First-principles data

With SevenNet-0 (machine-learned potential), we obtain for K3SbS3 in R3m a ΔHf of -0.95 eV per atom.
With PBEsol, we obtain for CaAgMgSi2 in I-4m2 (remark: without LO-TO splitting) a highest Γ-point phonon frequency of 457 cm-1.
Calculations on CdB2O4 in Cccm with r²SCAN (remark: doubtful) yield a hole effective mass (harmonic mean over directions) of 1.729 mₑ.
With LDA, we obtain for GeAs4STe6 in P-3m1 a theoretical bandgap of 0.20 eV.
Calculations on LaHBrI in R3m (at 1.5 GPa) with HSE06+D3 yield a unit-cell parameter a of 4.107 Å, a unit cell dimension c of 21.61 Å, a calculated density of 5.470 g/cc, an average nearest-neighbor distance of 2.745 Å, a minimum first-shell distance around La of 2.372 Å and a longest La bond length in the first coordination shell of 2.372 Å.
With PET-MAD-S 1.6+D3(BJ) (machine-learned potential), we obtain for Y2InCu3O6 in C2/m (at 8 GPa) an atomic volume of 13.8 A^3/atom.
Calculations on Ag3TiF7 in Cm with PBEsol yield a ΔHf of -2.02 eV per atom.
With r²SCAN, we obtain for Y3Zn2In in P4/mmm an atomic volume of 23.9 A^3/atom.
With r²SCAN, we obtain for Fe5NiGa2 in I4/mmm (under biaxial strain of -2% in the (100) plane) a lowest ω_opt(Γ) (< 0 if imaginary) of 104.6 cm-1.
With r²SCAN, we obtain for K2AlInO4 in P2/m (remark: doubtful) a hole effective mass (harmonic mean over directions) of 1.486 mₑ.
Calculations on RbHS in Cmcm (at 6 GPa) with r²SCAN (remark: without LO-TO splitting) yield a highest Γ-point phonon frequency of 2728 cm-1.
Calculations on LiS in P-6m2 with PBEsol yield an electronic DOS in a window of about ±0.2 eV centered on the Fermi energy of 0.124 states/eV per atom.
With rev-vdW-DF2, we obtain for Sc2ZrZn in P4/mmm (remark: without LO-TO splitting) a highest Γ-point phonon frequency of 201 cm-1.
Calculations on MgGeP2 in I-42d with PBEsol (remark: without LO-TO splitting) yield a highest Γ-point phonon frequency of 381 cm-1.
With SevenNet-l3i5 (machine-learned potential), we obtain for Ti2TaRh3 in P4/mmm a polycrystalline shear modulus in the Voigt-Reuss-Hill approximation of 25.06 GPa, a Young's modulus E in the Hill approximation of 71.32 GPa, an elastic stiffness constant C11 of 199.1 GPa, an elastic stiffness constant C12 of 121.7 GPa, an elastic stiffness constant C13 of 135.7 GPa and an elastic stiffness constant C33 of 207.8 GPa.
Calculations on Y2CuZnAs2O2 in P-4m2 (under biaxial strain of +1.6% in the (110) plane) with PBEsol (remark: without LO-TO splitting) yield a highest Γ-point phonon frequency of 539 cm-1.
Calculations on Ag2CdI4 in I-42m (+2.4% biaxial strain parallel to (100), zero out-of-plane strain) with vdW-DF-cx (remark: without LO-TO splitting) yield a highest Γ-point phonon frequency of 148 cm-1.
Calculations on Ti3Mg5 in Pmmm with r²SCAN (remark: without LO-TO splitting) yield a highest Γ-point phonon frequency of 303 cm-1.
Calculations on Ti2Mo2C3 in C2/m (+0.75% biaxial strain in the (001) plane) with PET-OMat-S (machine-learned potential) yield an atomic volume of 11.5 A^3/atom.
Calculations on RhAl in P4/mmm with SOGGA yield an electronic DOS in a window of about ±0.4 eV centered on the Fermi energy of 0.344 states/eV per atom and a max. Γ phonon freq. (computed cell) of 348.8 cm-1.
Calculations on Cs8AsPI2 in C2/m with M06-SX (remark: doubtful: the gap is so narrow that the bands may be crossed or inverted) yield a theoretical bandgap of 0.11 eV.
With MACE-MPA-0 (machine-learned potential), we obtain for Li7O2I3 in I4/mmm a lowest ω_opt(Γ) (< 0 if imaginary) of 38.69 cm-1.
Calculations on W4AlGe in I422 with r²SCAN yield an atomic volume of 15.2 A^3/atom.
With HSE06, we obtain for IrPtAl2 in Pmmm (remark: without LO-TO splitting) a highest Γ-point phonon frequency of 413 cm-1.